Relaxed structures from a DFT study of a Ge vacancy near the interface of pseudomorphic Si on Si0.75Ge0.25(001)

They can include metastable forms and reference structures, such as a clean host or a free molecule. Learned potentials proposed many of the starting structures, and made any amorphous part.

A periodic cell (Ge29Si210, charge +1, net moment 1 μB), relaxed in HSE06:
239
Lattice="12.287 0 0 0 12.287 0 0 0 32.6992" pbc="T T T"
Si 7.992 0.613 0.705
Si 11.675 1.902 0.717
Si 3.064 3.075 0.722
Si 6.734 4.338 0.704
Ge 10.437 5.541 0.734
Si 1.846 6.76 0.718
Si 5.52 8.009 0.714
Ge 9.209 9.228 0.73
Ge 0.637 10.416 0.699
Si 4.312 11.683 0.724
Ge 0.013 0.041 2.084
Si 3.692 1.239 2.076
Ge 7.377 2.475 2.09
Si 11.085 3.703 2.135
Si 2.426 4.912 2.064
Si 6.16 6.181 2.06
Si 9.845 7.394 2.141
Si 1.244 8.571 2.111
Si 4.902 9.838 2.088
Si 8.56 11.088 2.099
Ge 4.285 5.558 3.433
Si 7.979 6.781 3.441
Si 1.877 0.644 3.451
Si 5.509 1.821 3.459
Si 9.249 3.078 3.471
Si 0.627 4.372 3.493
Si 11.703 7.983 3.489
Si 3.069 9.236 3.461
Si 6.731 10.455 3.458
Ge 10.415 11.688 3.505
Si 6.145 0 4.829
Ge 8.631 4.944 4.849
Si 3.635 7.402 4.831
Si 7.377 8.618 4.789
Si 11.092 9.806 4.833
Si 2.466 11.097 4.791
Si 9.801 1.272 4.873
Ge 1.217 2.48 4.853
Ge 4.918 3.673 4.864
Si 0.05 6.208 4.917
Si 7.947 0.661 6.197
Si 11.62 1.883 6.234
Si 6.783 4.298 6.236
Si 10.503 5.547 6.245
Ge 5.519 7.922 6.192
Ge 9.236 9.165 6.195
Ge 0.638 10.511 6.23
Si 4.247 11.761 6.174
Si 3.054 3.103 6.253
Si 1.904 6.847 6.324
Ge 5.008 9.918 7.493
Si 12.237 0.071 7.585
Si 3.664 1.266 7.591
Si 7.367 2.47 7.589
Si 11.06 3.705 7.608
Si 2.471 4.941 7.602
Si 6.173 6.099 7.609
Si 9.892 7.348 7.614
Ge 8.591 11.079 7.559
Ge 1.404 8.79 7.825
Si 1.822 0.598 8.916
Si 5.52 1.872 8.929
Si 8.027 6.715 8.935
Si 9.213 3.054 8.95
Si 0.63 4.303 8.952
Si 4.322 5.496 8.951
Si 11.707 8.008 9.013
Si 6.759 10.438 9.014
Si 10.451 11.665 8.984
Si 2.354 10.887 10.069
Ge 6.151 0.032 10.33
Si 9.807 1.21 10.308
Si 1.256 2.451 10.297
Si 4.913 3.67 10.333
Si 8.568 4.878 10.301
Si 0.023 6.141 10.319
Ge 3.682 7.379 10.287
Ge 7.381 8.551 10.341
Si 11.026 9.815 10.354
Si 0.632 10.38 11.629
Ge 4.191 11.564 11.57
Si 8.017 0.622 11.725
Ge 11.691 1.794 11.67
Si 3.066 3.055 11.675
Si 6.75 4.282 11.685
Ge 10.417 5.551 11.667
Si 1.835 6.734 11.694
Si 5.527 7.923 11.715
Si 9.208 9.231 11.73
Si 3.608 1.176 12.995
Si 7.384 2.461 13.047
Si 2.474 4.895 13.047
Si 1.25 8.581 13.03
Si 0.031 12.209 13.035
Ge 11.055 3.678 13.095
Si 6.141 6.096 13.075
Si 9.781 7.389 13.069
Ge 4.91 9.778 13.085
Si 8.599 11.061 13.078
Si 1.839 0.542 14.406
Ge 5.501 1.792 14.39
Si 9.173 3.084 14.447
Si 0.656 4.285 14.42
Si 4.294 5.507 14.428
Si 7.968 6.747 14.437
Ge 11.661 8.003 14.417
Si 10.464 11.634 14.402
Si 3.04 9.168 14.455
Si 6.78 10.438 14.453
Ge 9.819 1.208 15.794
Ge 1.244 2.417 15.798
Si 4.901 3.675 15.792
Si 8.584 4.915 15.805
Ge 0.018 6.111 15.825
Si 3.686 7.341 15.801
Si 7.37 8.586 15.797
Si 11.046 9.846 15.82
Si 2.45 11.02 15.796
Si 6.131 12.244 15.816
Si 6.746 4.283 17.149
Si 7.952 0.581 17.178
Si 11.667 1.828 17.195
Si 3.101 3.059 17.181
Si 10.415 5.501 17.18
Si 1.878 6.747 17.197
Si 5.526 7.974 17.151
Si 9.207 9.202 17.16
Si 0.609 10.439 17.165
Si 4.285 11.644 17.159
Si 3.692 1.206 18.521
Si 7.364 2.445 18.513
Si 11.048 3.672 18.535
Si 2.465 4.895 18.535
Si 6.136 6.128 18.508
Si 9.824 7.361 18.518
Si 1.23 8.596 18.523
Si 4.907 9.809 18.517
Si 8.589 11.035 18.526
Si 12.286 12.272 18.532
Si 1.844 0.606 19.877
Si 5.529 1.828 19.876
Si 9.204 3.055 19.877
Si 0.611 4.29 19.878
Si 4.305 5.518 19.881
Si 7.978 6.746 19.867
Si 11.67 7.975 19.87
Si 3.069 9.208 19.879
Si 6.747 10.426 19.876
Si 10.436 11.657 19.875
Si 9.823 1.214 21.229
Si 1.226 2.448 21.229
Si 4.916 3.674 21.23
Si 8.595 4.905 21.224
Si 12.285 6.136 21.227
Si 3.683 7.363 21.23
Si 7.365 8.586 21.228
Si 11.054 9.817 21.227
Si 2.458 11.052 21.231
Si 6.143 12.274 21.229
Si 7.983 0.602 22.583
Si 11.668 1.835 22.579
Si 3.069 3.067 22.581
Si 6.757 4.292 22.583
Si 10.44 5.521 22.577
Si 1.84 6.753 22.581
Si 5.524 7.979 22.584
Si 9.21 9.205 22.579
Si 0.61 10.438 22.579
Si 4.299 11.668 22.583
Si 3.683 1.226 23.934
Si 7.371 2.449 23.934
Si 11.055 3.68 23.932
Si 2.455 4.911 23.933
Si 6.141 6.137 23.935
Si 9.827 7.364 23.932
Si 1.226 8.597 23.934
Si 4.913 9.825 23.934
Si 8.599 11.049 23.936
Si 12.283 12.282 23.934
Si 1.839 0.615 25.286
Si 5.527 1.841 25.286
Si 9.213 3.067 25.286
Si 0.611 4.299 25.285
Si 4.298 5.527 25.286
Si 7.986 6.754 25.287
Si 11.669 7.984 25.286
Si 3.069 9.216 25.285
Si 6.755 10.44 25.288
Si 10.441 11.67 25.289
Si 6.141 -0.001 26.64
Si 9.829 1.228 26.643
Si 1.227 2.459 26.64
Si 4.913 3.684 26.638
Si 8.597 4.91 26.639
Si 12.283 6.143 26.64
Si 3.684 7.373 26.635
Si 7.374 8.599 26.639
Si 11.057 9.828 26.641
Si 2.456 11.061 26.638
Si 7.981 0.617 27.993
Si 11.672 1.849 27.996
Si 3.071 3.076 27.992
Si 6.753 4.299 27.993
Si 10.439 5.527 27.991
Si 1.842 6.763 27.988
Si 5.529 7.986 27.985
Si 9.214 9.22 27.995
Si 0.615 10.448 27.99
Si 4.297 11.677 27.993
Si 0.005 0.006 29.344
Si 3.687 1.237 29.349
Si 7.366 2.459 29.349
Si 2.457 4.923 29.341
Si 6.135 6.144 29.341
Si 9.823 7.371 29.34
Si 1.232 8.608 29.341
Si 4.92 9.83 29.336
Si 8.602 11.068 29.349
Si 11.056 3.692 29.354
Si 1.845 0.624 30.701
Si 5.525 1.851 30.711
Si 9.206 3.076 30.703
Si 0.618 4.313 30.699
Si 4.293 5.538 30.701
Si 7.974 6.764 30.692
Si 11.67 7.989 30.682
Si 3.083 9.217 30.692
Si 6.755 10.452 30.695
Si 10.449 11.694 30.698
Si 8.57 4.919 32.043
Si 0.017 6.166 32.045
Si 7.344 8.601 32.041
Si 11.057 9.834 32.017
Si 2.501 11.07 32.035
Si 6.148 0.004 32.059
Si 9.838 1.247 32.068
Si 1.231 2.471 32.054
Si 4.899 3.698 32.061
Si 3.683 7.38 32.062

A periodic cell (Ge29Si210), relaxed in HSE06:
239
Lattice="12.287 0 0 0 12.287 0 0 0 32.6992" pbc="T T T"
Si 7.987 0.604 0.716
Si 11.687 1.891 0.737
Si 3.066 3.064 0.744
Si 6.724 4.317 0.733
Ge 10.44 5.532 0.744
Si 1.848 6.753 0.731
Si 5.516 8 0.731
Ge 9.206 9.222 0.746
Ge 0.64 10.408 0.714
Si 4.31 11.67 0.739
Ge 0.024 0.028 2.111
Si 3.692 1.222 2.1
Ge 7.357 2.445 2.125
Si 11.093 3.697 2.149
Si 2.429 4.907 2.083
Si 6.153 6.171 2.08
Si 1.25 8.563 2.129
Si 4.896 9.826 2.11
Si 8.544 11.082 2.114
Si 9.847 7.382 2.151
Si 7.98 6.776 3.449
Si 1.891 0.619 3.491
Si 5.496 1.761 3.516
Si 9.25 3.065 3.471
Si 0.631 4.377 3.517
Ge 4.278 5.554 3.466
Si 11.704 7.977 3.498
Si 3.068 9.223 3.492
Si 6.722 10.442 3.483
Ge 10.405 11.681 3.506
Ge 8.641 4.932 4.842
Si 7.366 8.598 4.8
Si 11.078 9.802 4.831
Si 9.784 1.262 4.877
Ge 1.218 2.474 4.865
Ge 4.917 3.65 4.875
Si 0.069 6.224 4.949
Si 3.648 7.402 4.878
Si 2.485 11.073 4.852
Si 6.088 12.21 4.921
Si 7.94 0.629 6.205
Si 11.604 1.891 6.229
Si 6.802 4.263 6.225
Si 10.502 5.552 6.244
Ge 5.545 7.932 6.223
Ge 9.227 9.163 6.186
Ge 0.601 10.52 6.226
Si 3.058 3.078 6.271
Si 4.241 11.577 6.341
Si 1.906 6.9 6.383
Si 12.221 0.088 7.58
Si 3.661 1.213 7.599
Si 7.369 2.445 7.587
Si 11.057 3.713 7.605
Si 2.482 4.946 7.604
Si 6.192 6.065 7.572
Si 9.863 7.347 7.605
Ge 8.592 11.061 7.571
Ge 4.804 9.622 7.845
Ge 1.347 8.892 7.914
Si 1.795 0.616 8.918
Si 5.515 1.861 8.925
Si 9.211 3.055 8.944
Si 0.629 4.322 8.943
Si 4.352 5.505 8.929
Si 8.014 6.712 8.929
Si 11.649 8.029 9.001
Si 6.763 10.404 8.976
Si 10.444 11.671 8.977
Si 2.243 10.84 9.99
Ge 3.822 7.565 10.059
Si 9.799 1.213 10.302
Si 1.246 2.471 10.288
Si 4.925 3.677 10.317
Si 8.584 4.887 10.29
Si 0.041 6.182 10.29
Ge 7.423 8.568 10.344
Ge 6.142 12.284 10.302
Si 11.006 9.831 10.364
Si 1.919 6.857 11.545
Ge 4.139 11.538 11.489
Si 0.599 10.422 11.632
Si 7.997 0.62 11.707
Ge 11.68 1.815 11.662
Si 3.07 3.077 11.652
Si 6.763 4.287 11.672
Ge 10.44 5.572 11.652
Si 5.556 7.933 11.679
Si 9.217 9.244 11.745
Si 3.601 1.166 12.945
Si 7.386 2.464 13.032
Si 2.502 4.978 12.954
Si 6.151 6.109 13.048
Si 1.264 8.609 12.985
Ge 4.906 9.79 13.041
Si 0.012 12.236 13.035
Ge 11.059 3.701 13.081
Si 9.797 7.399 13.064
Si 8.592 11.076 13.076
Si 1.841 0.562 14.382
Ge 5.489 1.795 14.357
Si 9.175 3.099 14.433
Si 0.684 4.338 14.359
Si 4.298 5.529 14.395
Si 7.973 6.762 14.418
Ge 11.686 8.014 14.392
Si 3.045 9.186 14.426
Si 6.764 10.453 14.431
Si 10.455 11.655 14.4
Ge 9.817 1.228 15.787
Ge 1.259 2.458 15.752
Si 4.896 3.687 15.758
Si 8.583 4.93 15.79
Ge 0.03 6.126 15.806
Si 3.689 7.359 15.777
Si 7.368 8.602 15.776
Si 11.056 9.858 15.798
Si 2.452 11.037 15.773
Si 6.126 12.258 15.798
Si 6.74 4.295 17.126
Si 5.527 7.986 17.134
Si 9.211 9.213 17.137
Si 0.615 10.454 17.147
Si 4.284 11.657 17.143
Si 7.948 0.596 17.165
Si 11.68 1.858 17.164
Si 3.104 3.077 17.16
Si 10.421 5.515 17.159
Si 1.886 6.762 17.181
Si 0.006 0.007 18.507
Si 3.692 1.221 18.505
Si 7.36 2.458 18.499
Si 11.053 3.687 18.518
Si 2.47 4.909 18.522
Si 6.135 6.139 18.492
Si 9.827 7.373 18.499
Si 1.234 8.61 18.508
Si 4.909 9.821 18.502
Si 8.592 11.047 18.507
Si 1.846 0.619 19.864
Si 5.528 1.84 19.865
Si 9.205 3.066 19.861
Si 0.614 4.303 19.866
Si 4.307 5.528 19.872
Si 7.981 6.754 19.851
Si 11.673 7.987 19.855
Si 3.072 9.218 19.868
Si 6.751 10.435 19.862
Si 10.441 11.673 19.854
Si 9.824 1.225 21.216
Si 1.227 2.459 21.22
Si 4.917 3.683 21.223
Si 8.597 4.914 21.213
Si 0 6.147 21.218
Si 3.685 7.373 21.222
Si 7.367 8.594 21.216
Si 11.057 9.83 21.212
Si 2.459 11.063 21.221
Si 6.144 12.283 21.218
Si 7.986 0.609 22.574
Si 11.669 1.842 22.571
Si 3.07 3.074 22.575
Si 6.76 4.299 22.576
Si 10.442 5.529 22.569
Si 1.841 6.76 22.575
Si 5.528 7.985 22.577
Si 9.213 9.213 22.568
Si 0.612 10.445 22.571
Si 4.301 11.675 22.576
Si 12.283 0 23.929
Si 3.685 1.231 23.93
Si 7.373 2.454 23.929
Si 11.056 3.686 23.927
Si 2.455 4.917 23.931
Si 6.144 6.143 23.931
Si 9.829 7.371 23.926
Si 1.226 8.604 23.929
Si 4.915 9.831 23.93
Si 8.6 11.055 23.93
Si 1.84 0.618 25.284
Si 5.529 1.843 25.284
Si 9.215 3.07 25.285
Si 0.611 4.302 25.284
Si 4.3 5.529 25.284
Si 7.988 6.757 25.285
Si 11.67 7.987 25.285
Si 3.07 9.219 25.283
Si 6.757 10.443 25.286
Si 10.442 11.672 25.288
Si 6.142 0 26.64
Si 9.829 1.23 26.645
Si 1.226 2.461 26.642
Si 4.915 3.686 26.639
Si 8.598 4.912 26.641
Si 12.283 6.144 26.642
Si 3.685 7.374 26.636
Si 7.375 8.601 26.641
Si 11.057 9.829 26.643
Si 2.456 11.063 26.639
Si 7.982 0.615 27.998
Si 11.672 1.848 28.001
Si 3.073 3.075 27.994
Si 6.755 4.297 27.998
Si 10.44 5.526 27.998
Si 1.842 6.762 27.992
Si 5.53 7.984 27.99
Si 9.214 9.218 28.003
Si 0.615 10.448 27.994
Si 4.298 11.676 27.996
Si 2.458 4.92 29.347
Si 6.135 6.14 29.349
Si 1.231 8.606 29.348
Si 4.919 9.827 29.341
Si 0.005 0.005 29.352
Si 3.687 1.234 29.353
Si 7.367 2.455 29.359
Si 11.056 3.689 29.363
Si 9.82 7.366 29.352
Si 8.602 11.066 29.359
Si 1.847 0.619 30.709
Si 5.524 1.845 30.72
Si 9.208 3.07 30.717
Si 0.622 4.308 30.708
Si 4.293 5.532 30.712
Si 7.972 6.753 30.708
Si 11.669 7.985 30.693
Si 3.083 9.212 30.699
Si 6.754 10.445 30.705
Si 10.45 11.69 30.711
Si 11.055 9.83 32.033
Si 2.5 11.064 32.045
Si 9.841 1.241 32.088
Si 1.236 2.465 32.067
Si 4.896 3.69 32.075
Si 8.564 4.905 32.065
Si 0.019 6.16 32.055
Si 3.683 7.375 32.072
Si 7.341 8.594 32.056
Si 6.143 12.284 32.069

A periodic cell (Ge29Si210, net moment 2 μB), relaxed in HSE06:
239
Lattice="12.287 0 0 0 12.287 0 0 0 32.6992" pbc="T T T"
Si 7.997 0.599 0.708
Si 11.67 1.885 0.703
Si 3.067 3.06 0.706
Si 6.746 4.317 0.698
Ge 10.438 5.529 0.734
Si 1.847 6.748 0.713
Si 5.524 7.997 0.71
Ge 9.209 9.22 0.73
Ge 0.637 10.405 0.695
Si 4.315 11.671 0.72
Si 2.428 4.891 2.048
Si 6.174 6.161 2.044
Ge 0.008 0.032 2.076
Si 3.697 1.23 2.068
Ge 7.375 2.455 2.098
Si 11.079 3.678 2.124
Si 9.84 7.382 2.139
Si 1.246 8.56 2.107
Si 4.907 9.826 2.084
Si 8.562 11.076 2.108
Si 1.875 0.637 3.43
Ge 4.3 5.524 3.399
Si 7.976 6.774 3.444
Si 5.509 1.789 3.469
Si 9.252 3.056 3.477
Si 0.623 4.34 3.469
Si 11.699 7.974 3.481
Si 3.074 9.22 3.454
Si 6.732 10.442 3.462
Ge 10.424 11.671 3.513
Ge 1.218 2.462 4.848
Ge 8.63 4.93 4.846
Si 3.672 7.361 4.784
Si 7.355 8.6 4.798
Si 11.104 9.79 4.85
Si 2.478 11.104 4.766
Si 9.798 1.248 4.888
Ge 4.92 3.653 4.856
Si 0.044 6.172 4.875
Si 6.115 12.253 4.851
Si 7.933 0.632 6.202
Si 11.633 1.846 6.242
Si 6.78 4.289 6.234
Si 10.511 5.531 6.234
Si 1.915 6.795 6.231
Ge 5.495 7.958 6.199
Ge 9.225 9.164 6.192
Ge 0.688 10.467 6.229
Si 4.241 11.681 6.201
Si 3.059 3.077 6.251
Si 12.242 0.022 7.603
Si 3.656 1.227 7.577
Si 7.358 2.455 7.583
Si 11.071 3.691 7.604
Si 2.485 4.931 7.579
Si 6.181 6.115 7.581
Si 9.937 7.356 7.594
Si 1.628 8.719 7.62
Ge 4.496 9.72 7.631
Ge 8.481 11.031 7.588
Si 1.814 0.627 8.941
Si 5.503 1.862 8.924
Si 9.208 3.059 8.941
Si 0.641 4.319 8.945
Si 4.334 5.506 8.936
Si 8.046 6.732 8.916
Ge 11.885 8.065 8.945
Si 6.54 10.369 8.939
Si 10.399 11.659 8.965
Ge 6.134 0.004 10.303
Si 9.806 1.217 10.298
Si 1.258 2.482 10.295
Si 4.911 3.676 10.319
Si 8.57 4.893 10.284
Si 0.057 6.149 10.317
Ge 3.673 7.384 10.275
Ge 7.356 8.576 10.304
Si 11.066 9.858 10.341
Si 2.379 11.061 10.262
Ge 10.424 5.574 11.645
Si 8.005 0.62 11.697
Ge 11.689 1.811 11.664
Si 3.069 3.084 11.682
Si 6.749 4.297 11.672
Si 1.846 6.749 11.709
Si 5.524 7.938 11.703
Si 9.215 9.246 11.681
Si 0.618 10.445 11.685
Ge 4.223 11.666 11.67
Si 7.381 2.47 13.029
Si 9.776 7.412 13.044
Si 1.248 8.608 13.032
Si 3.627 1.246 13.056
Ge 11.056 3.7 13.081
Si 2.478 4.916 13.06
Si 6.136 6.114 13.067
Ge 4.916 9.796 13.089
Si 8.606 11.069 13.057
Si 0.011 12.251 13.077
Si 1.838 0.579 14.427
Ge 5.519 1.841 14.422
Si 9.171 3.102 14.431
Si 0.653 4.303 14.42
Si 4.3 5.526 14.436
Si 7.969 6.766 14.423
Ge 11.654 8.024 14.407
Si 6.789 10.45 14.447
Si 10.445 11.662 14.416
Si 3.041 9.19 14.457
Ge 9.804 1.235 15.8
Ge 1.238 2.445 15.814
Si 4.913 3.711 15.816
Si 8.583 4.934 15.795
Ge 0.012 6.131 15.819
Si 3.687 7.362 15.803
Si 7.376 8.602 15.795
Si 11.041 9.865 15.817
Si 2.45 11.043 15.798
Si 6.138 12.261 15.813
Si 7.948 0.6 17.187
Si 11.659 1.847 17.2
Si 3.102 3.082 17.189
Si 6.756 4.312 17.162
Si 10.414 5.516 17.175
Si 1.875 6.764 17.193
Si 5.53 7.992 17.15
Si 9.209 9.215 17.162
Si 0.607 10.454 17.162
Si 4.289 11.661 17.156
Si 12.283 -0.001 18.531
Si 3.693 1.222 18.52
Si 7.362 2.463 18.52
Si 11.044 3.689 18.537
Si 2.464 4.915 18.539
Si 6.14 6.152 18.516
Si 9.825 7.373 18.518
Si 1.229 8.611 18.52
Si 4.91 9.826 18.515
Si 8.59 11.05 18.527
Si 1.844 0.617 19.873
Si 5.528 1.843 19.879
Si 9.203 3.068 19.881
Si 0.61 4.304 19.878
Si 4.306 5.534 19.882
Si 7.982 6.762 19.873
Si 11.671 7.986 19.869
Si 3.07 9.22 19.876
Si 6.749 10.439 19.877
Si 10.437 11.668 19.876
Si 6.143 -0.001 21.229
Si 9.824 1.225 21.23
Si 1.226 2.459 21.227
Si 4.914 3.687 21.231
Si 8.594 4.917 21.227
Si 12.285 6.147 21.228
Si 3.684 7.377 21.23
Si 7.367 8.6 21.231
Si 11.055 9.826 21.226
Si 2.458 11.063 21.229
Si 7.984 0.61 22.583
Si 11.67 1.842 22.578
Si 3.068 3.075 22.58
Si 6.756 4.301 22.584
Si 10.441 5.529 22.578
Si 1.841 6.761 22.581
Si 5.526 7.988 22.584
Si 9.212 9.214 22.581
Si 0.612 10.445 22.578
Si 4.299 11.676 22.581
Si 12.285 0 23.932
Si 3.684 1.232 23.932
Si 7.371 2.456 23.933
Si 11.056 3.686 23.931
Si 2.454 4.917 23.933
Si 6.141 6.144 23.935
Si 9.828 7.371 23.932
Si 1.226 8.604 23.933
Si 4.913 9.832 23.933
Si 8.6 11.057 23.936
Si 1.841 0.617 25.284
Si 5.527 1.843 25.284
Si 9.214 3.07 25.284
Si 0.612 4.302 25.285
Si 4.298 5.53 25.285
Si 7.986 6.756 25.285
Si 11.67 7.987 25.285
Si 3.07 9.219 25.284
Si 6.756 10.444 25.286
Si 10.443 11.673 25.287
Si 6.141 0 26.637
Si 9.83 1.23 26.641
Si 1.229 2.46 26.638
Si 4.913 3.686 26.636
Si 8.598 4.911 26.637
Si 12.284 6.144 26.638
Si 3.685 7.374 26.634
Si 7.374 8.601 26.637
Si 11.058 9.829 26.639
Si 2.457 11.062 26.636
Si 7.983 0.615 27.989
Si 11.674 1.846 27.992
Si 3.074 3.073 27.991
Si 6.754 4.298 27.99
Si 10.44 5.525 27.989
Si 1.843 6.761 27.987
Si 5.53 7.984 27.983
Si 9.215 9.217 27.992
Si 0.616 10.445 27.988
Si 4.299 11.674 27.991
Si 0.005 0.001 29.34
Si 3.689 1.232 29.346
Si 7.367 2.455 29.344
Si 11.058 3.687 29.349
Si 2.459 4.919 29.34
Si 6.137 6.142 29.339
Si 9.823 7.367 29.338
Si 1.232 8.604 29.341
Si 4.92 9.826 29.334
Si 8.602 11.063 29.345
Si 1.845 0.614 30.695
Si 5.529 1.842 30.707
Si 9.21 3.068 30.695
Si 0.62 4.306 30.695
Si 4.297 5.532 30.699
Si 7.977 6.756 30.69
Si 11.67 7.981 30.68
Si 3.084 9.21 30.69
Si 6.757 10.445 30.692
Si 10.449 11.684 30.693
Si 1.23 2.459 32.045
Si 8.576 4.907 32.037
Si 0.017 6.156 32.043
Si 7.346 8.594 32.038
Si 11.055 9.825 32.015
Si 2.501 11.062 32.033
Si 9.833 1.235 32.059
Si 4.905 3.689 32.055
Si 3.685 7.372 32.06
Si 6.152 12.282 32.058

A periodic cell (Ge29Si210, charge -1, net moment 1 μB), relaxed in HSE06:
239
Lattice="12.287 0 0 0 12.287 0 0 0 32.6992" pbc="T T T"
Si 7.997 0.621 0.717
Si 11.689 1.91 0.739
Si 3.07 3.085 0.743
Si 6.736 4.347 0.723
Ge 10.448 5.549 0.746
Si 1.855 6.768 0.734
Si 5.524 8.017 0.733
Ge 9.217 9.235 0.747
Ge 0.646 10.423 0.718
Si 4.317 11.687 0.742
Ge 0.027 0.049 2.11
Si 3.701 1.246 2.096
Ge 7.376 2.482 2.106
Si 2.438 4.927 2.089
Si 6.162 6.19 2.084
Si 1.26 8.579 2.134
Si 4.907 9.844 2.113
Si 8.558 11.097 2.114
Si 11.101 3.719 2.157
Si 9.859 7.396 2.156
Si 1.895 0.642 3.483
Si 5.519 1.812 3.486
Si 9.255 3.09 3.478
Si 0.64 4.4 3.527
Ge 4.285 5.582 3.475
Si 7.99 6.797 3.453
Si 11.715 7.992 3.506
Si 3.076 9.244 3.496
Si 6.739 10.461 3.481
Ge 10.417 11.694 3.514
Si 7.371 8.613 4.807
Si 11.099 9.817 4.843
Si 2.5 11.107 4.842
Si 9.795 1.282 4.878
Ge 1.229 2.494 4.87
Ge 4.924 3.676 4.878
Ge 8.638 4.954 4.858
Si 3.664 7.431 4.893
Si 6.119 12.275 4.869
Si 0.084 6.246 4.968
Si 7.952 0.651 6.201
Si 11.614 1.904 6.231
Si 6.79 4.303 6.248
Ge 5.546 8 6.245
Ge 9.241 9.178 6.191
Ge 0.633 10.525 6.237
Si 3.064 3.109 6.28
Si 10.508 5.567 6.254
Si 4.296 11.659 6.261
Si 1.925 6.927 6.408
Si 12.235 0.096 7.576
Si 3.673 1.235 7.58
Si 7.365 2.463 7.588
Si 11.059 3.721 7.611
Si 2.491 4.966 7.625
Si 6.157 6.108 7.6
Si 9.869 7.357 7.621
Ge 8.597 11.077 7.576
Ge 4.743 9.764 7.771
Ge 1.385 8.918 7.963
Si 1.818 0.597 8.905
Si 5.516 1.857 8.928
Si 9.209 3.056 8.946
Si 8.005 6.717 8.933
Si 6.74 10.407 8.925
Si 0.633 4.318 8.951
Si 4.331 5.53 8.99
Si 11.668 8.02 9.015
Si 10.458 11.669 8.97
Si 2.249 10.787 9.947
Ge 3.684 7.569 10.111
Si 9.797 1.204 10.298
Si 1.254 2.45 10.28
Si 4.915 3.669 10.314
Si 8.567 4.882 10.293
Si 0.036 6.163 10.317
Ge 7.362 8.567 10.327
Ge 6.142 12.266 10.284
Si 10.991 9.818 10.365
Ge 4.137 11.499 11.469
Si 1.907 6.767 11.615
Si 0.605 10.386 11.617
Si 7.991 0.604 11.7
Ge 11.683 1.794 11.656
Si 3.067 3.05 11.659
Si 6.749 4.272 11.676
Ge 10.425 5.554 11.653
Si 5.497 7.882 11.663
Si 9.179 9.226 11.724
Si 3.596 1.128 12.931
Si 7.378 2.446 13.028
Si 2.472 4.916 13.002
Si 1.252 8.57 12.99
Ge 4.899 9.753 13.03
Si 0.014 12.204 13.023
Ge 11.051 3.677 13.08
Si 6.141 6.097 13.051
Si 9.776 7.387 13.057
Si 8.582 11.057 13.069
Ge 5.479 1.771 14.35
Si 1.836 0.535 14.378
Si 9.167 3.078 14.431
Si 0.663 4.29 14.389
Si 4.29 5.501 14.401
Si 7.962 6.739 14.42
Ge 11.668 7.999 14.39
Si 3.036 9.164 14.422
Si 6.752 10.431 14.423
Si 10.451 11.632 14.39
Ge 9.811 1.205 15.782
Ge 1.245 2.416 15.768
Si 4.891 3.662 15.759
Si 8.579 4.911 15.79
Ge 0.015 6.107 15.804
Si 3.68 7.338 15.775
Si 7.36 8.584 15.774
Si 11.044 9.84 15.799
Si 2.445 11.013 15.772
Si 6.119 12.237 15.793
Si 6.736 4.275 17.126
Si 5.519 7.97 17.131
Si 9.2 9.198 17.138
Si 0.606 10.436 17.146
Si 4.276 11.64 17.141
Si 7.942 0.577 17.161
Si 11.668 1.828 17.174
Si 3.097 3.055 17.161
Si 10.414 5.496 17.163
Si 1.876 6.745 17.178
Si 3.687 1.204 18.506
Si 7.357 2.441 18.498
Si 11.048 3.668 18.52
Si 2.463 4.893 18.519
Si 6.13 6.123 18.489
Si 9.82 7.358 18.5
Si 1.228 8.593 18.507
Si 4.903 9.806 18.501
Si 8.585 11.032 18.509
Si 12.284 12.271 18.515
Si 1.841 0.605 19.865
Si 5.525 1.826 19.865
Si 9.201 3.052 19.862
Si 0.61 4.289 19.866
Si 4.302 5.516 19.869
Si 7.974 6.742 19.851
Si 11.667 7.974 19.855
Si 3.065 9.206 19.867
Si 6.744 10.423 19.863
Si 10.433 11.656 19.86
Si 9.822 1.213 21.218
Si 1.226 2.448 21.221
Si 4.914 3.673 21.221
Si 8.594 4.903 21.213
Si 12.284 6.136 21.217
Si 3.682 7.362 21.22
Si 7.363 8.583 21.216
Si 11.052 9.816 21.215
Si 2.456 11.051 21.222
Si 6.141 12.272 21.219
Si 7.983 0.602 22.576
Si 11.666 1.835 22.572
Si 3.068 3.067 22.575
Si 6.757 4.292 22.576
Si 10.439 5.522 22.569
Si 1.838 6.753 22.574
Si 5.524 7.978 22.576
Si 9.209 9.204 22.57
Si 0.608 10.438 22.572
Si 4.298 11.668 22.577
Si 3.685 1.226 23.931
Si 7.373 2.45 23.93
Si 11.056 3.681 23.927
Si 2.455 4.912 23.93
Si 6.143 6.138 23.931
Si 9.828 7.365 23.927
Si 1.226 8.598 23.93
Si 4.914 9.826 23.93
Si 8.6 11.05 23.931
Si 12.283 12.283 23.93
Si 1.84 0.617 25.285
Si 5.528 1.842 25.285
Si 9.214 3.069 25.285
Si 0.611 4.301 25.284
Si 4.299 5.528 25.284
Si 7.987 6.756 25.286
Si 11.669 7.986 25.285
Si 3.07 9.218 25.284
Si 6.756 10.442 25.287
Si 10.442 11.672 25.288
Si 6.144 0.001 26.642
Si 9.831 1.231 26.646
Si 1.229 2.462 26.642
Si 4.916 3.687 26.64
Si 8.6 4.912 26.642
Si 12.286 6.146 26.641
Si 3.687 7.375 26.636
Si 7.377 8.602 26.642
Si 11.06 9.832 26.643
Si 2.459 11.064 26.64
Si 7.984 0.621 28
Si 11.675 1.853 28.002
Si 3.075 3.079 27.995
Si 6.756 4.302 27.998
Si 10.442 5.531 27.997
Si 1.845 6.767 27.992
Si 5.532 7.989 27.99
Si 9.217 9.225 28.002
Si 0.618 10.453 27.995
Si 4.3 11.68 27.998
Si 2.462 4.927 29.347
Si 6.14 6.148 29.349
Si 9.827 7.376 29.349
Si 1.237 8.613 29.348
Si 4.925 9.834 29.344
Si 0.01 0.011 29.353
Si 3.69 1.241 29.356
Si 7.37 2.463 29.359
Si 11.06 3.697 29.363
Si 8.608 11.073 29.36
Si 1.85 0.629 30.713
Si 5.528 1.856 30.722
Si 9.211 3.082 30.716
Si 0.626 4.319 30.708
Si 4.298 5.544 30.711
Si 7.979 6.769 30.703
Si 11.676 7.995 30.693
Si 3.088 9.222 30.702
Si 6.76 10.456 30.707
Si 10.456 11.7 30.712
Si 11.064 9.841 32.033
Si 2.507 11.075 32.049
Si 6.151 0.01 32.072
Si 9.847 1.255 32.086
Si 1.24 2.479 32.069
Si 4.903 3.705 32.075
Si 8.575 4.926 32.059
Si 0.027 6.172 32.056
Si 3.691 7.387 32.075
Si 7.35 8.606 32.058
